DFT results

Q: What does r2SCAN give for hcp Ru Σ7 (21-30)[0001] symmetrical tilt grain boundary with P impurity (one solute atom per 0.61 nm²) (remark: not checked against measurements; the host has moments that may be an artifact)?
A: The energy change on moving the solute from a substitutional site in bulk Ru to its most stable site on either fracture surface is -3.25 eV.

Task: estimate the r2SCAN result for Ti at the coincidence interface of Ru(0001) with N-terminated TiN(111) (one solute atom per 1.01 nm², matched at 16:13 surface cells, rotated by 13.9°, TiN strained by 0.3% and 0.3%) (remark: not checked against measurements; an idealized interface, with no sites tried inside the TiN).
Answer: surface segregation energy E_seg^surf relative to substitution in bulk Ru, solute on the Ru fracture surface (negative if bound) -0.54 eV